Computed values

## amorphous In-Ga-Zn-O (In:Ga:Zn = 2:1:3), Zn atom (bonded to 4 O; 2.45 Å from the defect) at interstitial H (charge -1; as a hydroxyl; nearest metals Zn at 2.4 Å, Zn at 2.5 Å, Ga at 2.5 Å, In at 2.8 Å and Ga at 3.0 Å)
DFT-r2SCAN results
remark: such values missed their lab check; a learned potential made the glass; metals trap two of the electrons, and in HSE06 such forms are almost never as stable as charge +1; includes a lasting rearrangement of the glass
⁶⁷Zn NQCC (C_Q): 36.4 MHz
electric field gradient asymmetry parameter: 0.55